- Ba₂ClP (11-20) surface (space group R-3m), 9.2 Å thick layer: MACE-MPA-0 (machine-learned potential) surface energy 0.6 J/m2